{"compound": "Nb2W2Se7Te", "space_group": "Cm", "method": "r2SCAN+rVV10", "calculated band gap [eV]": 0.00}